## Hf3Nb3TiC7 (Cm), neutral Nb-on-Hf antisite (site 3 of 3), 42-atom cell
GGA-PBEsol results
mean density of states in a window of roughly ±0.4 eV centred on E_F: 0.276 states/eV per atom

## Cu₃AsS₄ (I4̄2m, tetragonal)
HSE results
mean density of states in a window of roughly ±0.4 eV centred on E_F: 0.003 states/eV per atom

## TiRhCu₄ (F4̄3m, cubic), scandium-on-titanium substitution (Sc_{Ti}), site fraction 1/4
r²SCAN results
mean density of states in a window of roughly ±0.4 eV centred on E_F: 0.626 states/eV per atom

## BaSnZnSb2 (Cc)
r²SCAN results
mean density of states in a window of roughly ±0.4 eV centred on E_F: 0.116 states/eV per atom

## Ta2NbWRu2 (Cmmm), neutral Ta vacancy, 24-atom cell
AM05 results
mean density of states in a window of roughly ±0.4 eV centred on E_F: 0.512 states/eV per atom

## Re₂Al (I4/mmm, tetragonal)
GGA-PBEsol results
remark: doubtful: it relaxed to a cell whose proportions differ from the given one's by over 8%
mean density of states in a window of roughly ±0.4 eV centred on E_F: 0.434 states/eV per atom

## IrGe₂ (C2/m, monoclinic)
HSE results
remark: doubtful
mean density of states in a window of roughly ±0.4 eV centred on E_F: 0.265 states/eV per atom

## Hf₃Ru₄Al (R3̄m, rhombohedral), neutral aluminum-on-hafnium antisite (Al_{Hf}) (14-fold site), supercell of 32 atoms
rMS-RPBEl results
mean density of states in a window of roughly ±0.4 eV centred on E_F: 0.452 states/eV per atom

## V6AlSn (Pm-3)
HSEsol results
mean density of states in a window of roughly ±0.4 eV centred on E_F: 1.075 states/eV per atom

## IrRh₂CoO₈ (Cmmm, orthorhombic), neutral missing rhodium atom (V_{Rh}), supercell of 24 atoms
r²SCAN results
mean density of states in a window of roughly ±0.4 eV centred on E_F: 0.419 states/eV per atom
near-E_F spin polarization: -17.50 %
largest local magnetic moment (spin contribution): 0.607 Bohr magnetons

## CaAu₆Si₂ (P4/mmm, tetragonal)
r²SCAN results
mean density of states in a window of roughly ±0.4 eV centred on E_F: 0.282 states/eV per atom

## NiAs-type titanium(II) sulfide, selenium-on-sulfur substitution (Se_{S}), 6.25% Se doping
r2SCAN+SOC results
mean density of states in a window of roughly ±0.4 eV centred on E_F: 0.616 states/eV per atom

## TaAu₂Cu (P4/mmm, tetragonal)
HSE results
mean density of states in a window of roughly ±0.4 eV centred on E_F: 0.447 states/eV per atom

## Sn5Ge7 (Cm), Sb substituting for Sn (site 2 of 5), 1 in 10
DFT-LDA results
mean density of states in a window of roughly ±0.4 eV centred on E_F: 0.203 states/eV per atom

## FeRhNi₂ (P4/mmm, tetragonal), neutral nickel-on-iron antisite (Ni_{Fe}), supercell of 32 atoms
r2SCAN+rVV10 results
mean density of states in a window of roughly ±0.4 eV centred on E_F: 0.709 states/eV per atom
near-E_F spin polarization: -41.94 %
cell spin magnetic moment: 42.02 Bohr magnetons
largest local magnetic moment (spin contribution): 3.285 Bohr magnetons

## Au₅Cu (P6̄2m, hexagonal), lithium-on-gold substitution (Li_{Au}) (next to 9 Au and 3 Cu), site fraction 1/30
r2SCAN+rVV10 results
remark: doubtful: the average over energy may be far from the value at the Fermi level itself, and can even change the other way
mean density of states in a window of roughly ±0.4 eV centred on E_F: 0.312 states/eV per atom